Q: What does binary-encounter-Bethe (BEB) theory on G0W0 levels//ωB97X-D3(BJ) give for gaseous MgH(NEtMe) (name: (ethylmethylamido)hydridomagnesium) (remark: not checked against measurements)?
A: The total electron impact ionisation cross-section at 50 eV is 14.7 Å², the total electron impact ionisation cross-section at 70 eV is 15.1 Å², the total electron impact ionisation cross-section at 100 eV is 14.4 Å², the total electron impact ionisation cross-section at 200 eV is 11.1 Å², the total electron impact ionisation cross-section at 500 eV is 6.38 Å² and the total electron impact ionisation cross-section at 1000 eV is 3.83 Å².

Q: What does ωB97X-D3(BJ) give for the first-order saddle point on the gas-phase ligand-exchange pathway from SiHCl(CH2CH3)2 + Zn(C2H5)2 to SiH(CH2CH3)3 + Zn(C2H5)Cl (singlet PES)?
A: The breaking Si–Cl bond length is 2.30 Å, the Mayer bond order for the Si-Cl bond being cleaved is 0.71, the breaking Zn–C bond length is 2.04 Å, the Mayer bond order for the Zn-C bond being cleaved is 0.70, the forming Si–C bond length is 2.47 Å and the MBO(Si···C) for the bond being formed is 0.37.

Q: What does hybrid DFT (HSE06) give for C on N's site next to S on N's site in BN [F-43m] (charge +1, spin 1/2, about Cs symmetry, nucleus: B with 2 N at 1.52 Å, 1 C at 1.57 Å and 1 S at 1.81 Å, 1.57 Å from the atom with the most spin) (remark: in a test radical the isotropic part was over 25% off the all-electron value)?
A: The boron-11 hyperfine tensor eigenvalue closest to zero is 9.66 MHz, the intermediate-magnitude principal value of the ¹¹B hyperfine tensor is 10.9 MHz, the ¹¹B hyperfine tensor eigenvalue of largest magnitude is 27.5 MHz and the core-polarization correction to the ¹¹B Fermi-contact hyperfine coupling is -3.87 MHz.

Q: What does r2SCAN+rVV10 give for a shorted capacitor of polar (Pca21) Hf0.5Zr0.5O2 (111) between Ru(0001) electrodes (6 cation planes thick, ordered alloy, hcp Ru strained to fit the film, abrupt single-domain model, polarization counted from cubic fluorite, polarized from bottom to top, with one added O atom just under cation plane 6 from the bottom (by its place in the cubic fluorite), one per 45 Å², neutral cell) (remark: not checked against measurements; the added atom left the layer that it was put in)?
A: The d_NN(O–Ru) for the added O, after relaxation is 1.97 Å, the distance from the added O to the nearest O (after relaxation) is 2.42 Å and the d_NN(O–Hf) for the added O, after relaxation is 1.99 Å.

Task: estimate the r2SCAN+rVV10 result for initially unpassivated 4H-SiC(11-20) with 3.7 nm⁻² adsorbed I (1.07 nm² surface cell).
Answer: no. of broken back bonds (whole cell) 0

Q: What does harmonic transition-state theory on optB88-vdW//rev-vdW-DF2 give for the dissociation of Ru(CO)5* into Ru(CO)4* and CO* on the Al-terminated RuAl(100) slab precovered by CO at 6.2 per nm² (surface cell area 1.61 nm²) (remark: the same calculation in rev-vdW-DF2 missed its lab check on clean surfaces' barriers; any barrier to entering the layer is left out; may be too fast, as any rise to the separated fragments isn't counted)?
A: The common logarithm of the reaction probability per surface collision from the gas phase at 300 °C, layer blocking not included is 0.0.

Q: What does r2SCAN+rVV10//rev-vdW-DF2 give for the reaction Ni(acac)2* → Ni(acac)* + acac* on Al/Ni-terminated NiAl(110) precovered with 3.0 C2H5 per nm² (1.64 nm² cell, acac: acetylacetonate) (remark: the same calculation in rev-vdW-DF2 missed its lab check on clean surfaces' barriers; the path may rise further; only an estimate, as no saddle converged)?
A: The activation energy (E_a) relative to the adsorbed reactant state is 0.62 eV and the energy of the activated complex relative to the reactant in the gas phase is -1.68 eV.

Q: What does r2SCAN+rVV10//rev-vdW-DF2 give for C2H4 adsorbed on Ir(100) (remark: the same calculation in rev-vdW-DF2 missed its lab check)?
A: The binding energy to the surface (negative if bound) is -1.92 eV and the E_f (vs. CH4(g), H2(g)) is 0.70 eV.

Task: estimate the DFT (r2SCAN) result for a vacancy–silicon defect pair (V_P–Si_In) in zinc-blende InP (charge 0, Cs symmetry, local vibrational mode: the 3rd highest of 6) (remark: may lie within the host's longitudinal optical band).
Answer: kinetic energy distribution (KED) fraction for one phosphorus atom 2.38 Å from the defect's silicon 0.27, fraction of the mode's kinetic energy localized on the defect's Si atom 0.21, fraction of the mode's kinetic energy on a P atom 2.36 Å from the defect's Si atom (larger fraction of 2 such atoms) 0.14, lower of the kinetic energy distribution (KED) fractions for the 2 phosphorus atoms 2.36 Å from the defect's silicon 0.13 and angle between ⟨110⟩ and the displacement of the defect Si atom 14 °

Q: What does HISS give for interstitial C close to the interface of a nitrided SiO2 layer on 4H-SiC(11-20) (0.1 Å into the amorphous SiO2 from interface 2, bonded to 1 H + 1 N + 1 Si at charge +2, bonded to 1 O + 2 Si at charge -2, Fermi level at the VBM of 4H-SiC, against graphite) (remark: one site in one model; the defect moves or rebonds away from this site; not checked against measurements)?
A: The E_f (q = +2) is 2.43 eV, the E_f (q = +1) is 2.85 eV and the E_f (q = 0) is 3.31 eV.

Q: What does DD-PBE0 on HSE06 geometries give for a magnesium–silver defect pair (Mg_Zn–Ag_Zn) in wurtzite OZn (charge +1, spin 1, about C1 symmetry, nucleus: Ag with 4 O at 2.08 to 2.13 Å, part of the defect and with the most spin) (remark: transition-metal guests' couplings missed their lab check; the orbital term is left out, and may be large)?
A: The b(¹⁰⁷Ag) (A∥ = a + 2b) is -4.33 MHz.

Q: What does r2SCAN+rVV10 give for silicon-doped wurtzite AlN (6.25% of the cation sites) with 2.08% compensating cation vacancies (-1% biaxially strained (0001) film, disorder represented by a single Al44Si3N48 SQS, concerted polarization flip through the flat-layered hexagonal structure) (remark: not checked against measurements)?
A: The energy barrier for polarization reversal is 480.6 meV per formula unit, the energy difference between the reversed and initial states at fixed dopant positions is -0.3 meV per formula unit and the spontaneous polarisation along c, taken as half the switched charge is 141.4 μC/cm2.

Task: estimate the dielectric-dependent r2SCAN hybrid on r2SCAN geometries result for S on C's site at the 30° Shockley partial in C [Fd-3m] (Burgers vector 1/6⟨112⟩, line along ⟨110⟩, glide plane (111), core structure: glide set, with its core atoms paired along the line, one defect per 10.1 Å of line) (remark: the same calculation in r2SCAN missed its lab check in Si).
Answer: segregation energy from the bulk (charge state +1) to the dislocation core (charge state 0), Fermi level at mid-gap, sign chosen so that positive means attraction 3.82 eV

Task: estimate the LC-ωPBE-D3(BJ)/SMD//B3LYP-D4 result for the reaction of H2O2 with Si(OH)2(NHSiH3)(CH2SiH3) in water to give SiH3(NH2) and Si(OH)2(OOH)(CH2SiH3) (un-ionized molecules at 1 M in pure water, without explicit solvation) (remark: checked against only a few measurements).
Answer: Δ_rG(25 °C) -8.4 kJ mol⁻¹

Task: estimate the hybrid DFT (HSE06) result for lead substituting for zinc (Pb_Zn) in ordered Mg0.125Zn0.875Se [No. 216] (ordered-alloy cell, site 4b, Se coordination number 4, mean interatomic distance to these Se atoms 2.47 Å).
Answer: minimum Pb–Se interatomic distance in charge state +2 2.65 Å, Pb off-site displacement, q = +2 0.04 Å, minimum Pb–Se interatomic distance in charge state +1 2.76 Å, Pb off-site displacement, q = +1 0.02 Å, minimum Pb–Se interatomic distance in charge state 0 2.82 Å and Pb off-site displacement, q = 0 0.13 Å

Q: What does DFT (PBEsol) give for W5Si3 (tungsten silicide) [No. 140] (W5Si3-type phase, stretched in the [110] direction under uniaxial stress conditions)?
A: The true stress at 1% tensile strain is 3.92 GPa, the true stress at 2.5% tensile strain is 9.20 GPa, the true stress at 5% tensile strain is 16.3 GPa, the true stress at 7.5% tensile strain is 21.6 GPa and the true stress at 10% tensile strain is 25.1 GPa.

Q: What does hybrid DFT (HSE06) give for beryllium substituting for zinc (Be_Zn) in sphalerite (SZn)?
A: The only stable charge state is 0.00 e.

Q: What does RPBE give for CO adsorbed on the bare (10-10) facet of Ru (coverage 1.09 × 10¹⁴ cm⁻², molecular state)?
A: The shortest bond from adsorbate C to surface Ru is 1.88 Å.

Q: What does DFT (r2SCAN) give for P-4m2 InAlP2 doped with 6.8×10^20 cm^-3 O on P sites (3.12% substitution) (atomically ordered alloy, neutral dopants on a regular lattice, r2SCAN cell of the dopant-free crystal, SOC off) (remark: not checked against measurements)?
A: The theoretical band center of the lowest spin-majority impurity band in the band gap, measured from the valence band maximum is 0.57 eV, the theoretical minimum energy of the lowest spin-majority impurity band in the band gap, measured from the valence band maximum is 0.44 eV, the theoretical upper edge of the lowest majority-spin in-gap impurity band above the VBM is 0.62 eV, the fractional occupation of the lowest-energy majority-spin impurity band in the gap is 100 %, the PDOS weight on O of the lowest majority-spin in-gap impurity state is 11 % and the oxygen-neighbour weight of the lowest majority-spin impurity band in the gap is 40 %.

Q: What does ωB97M-V/SMD//B3LYP-D4 give for the intermediate in the aqueous cleavage of the Si-Si bond of Si(OH)-Si at a corner of a ten-atom cage cut from silicon and capped with H, as on a (111) face (a cluster model of silicon) by OH⁻ (3 further explicit waters, etchant at 1 mol/L, associative path; at this point: adduct)?
A: The Si–Si(leaving group) Wiberg bond index is 0.43, the charge of the central Si in Knizia's intrinsic atomic orbital scheme is 0.92 e and the IAO atomic charge on the departing Si atom is -0.18 e.

Q: What does CCSD(T)//ωB97X-D3(BJ) give for the gas-phase dissociative electron attachment e⁻ + CuCp(CO) → Cu(CO) + Cp⁻ (remark: not checked against measurements)?
A: The thermochemical threshold E_th(0 K) is 2.49 eV.

Q: What does DFT (r2SCAN) give for a Zn atom (bonded to 4 O; 3.78 Å from the defect) at an O vacancy (charge +2; the missing O was bonded to 1 In, 1 Ga and 2 Zn; nearest metals Zn at 2.1 Å, Zn at 2.3 Å, In at 2.4 Å, Ga at 2.4 Å and Zn at 3.3 Å) in amorphous In-Ga-Zn oxide (In:Ga:Zn = 2:1:3) (remark: such values missed their lab check; a learned potential made the glass)?
A: The ⁶⁷Zn quadrupolar coupling constant C_Q is 23.6 MHz and the η_Q is 0.64.

Task: estimate the DFT (r2SCAN) result for Br at a vacancy trap on the Ta sublattice of TaN (tantalum nitride) [No. 187] (Br with 6 N and 7 Ta neighbors).
Answer: ħω_min of the three Br normal modes (frozen host) 23 meV, intermediate ħω of the three localized Br modes in a rigid host lattice 23 meV and highest Br vibrational frequency ħω in the rigid-lattice approximation 30 meV

Task: estimate the hybrid DFT (HSE06) result for an As vacancy near the interface of Al2O3 on As-terminated In0.5Ga0.5As(001) (1.1 Å into the In0.5Ga0.5As from interface 1, the upper As-terminated (001) face of In0.5Ga0.5As against Al2O3) (remark: one site in one model; this method missed its lab check).
Answer: energy of the +3/+1 transition level relative to the valence-band edge of In0.5Ga0.5As 0.17 eV